First-principles data

## Ru2Sb3As [Pm], 121Sb Mössbauer spectrum
DFT (r2SCAN) results
mean isomer shift against InSb: -0.07 mm/s

## La2ZnSb4 [P-4m2], 121Sb Mössbauer spectrum
r²SCAN+rVV10 results
mean isomer shift against InSb: -0.13 mm/s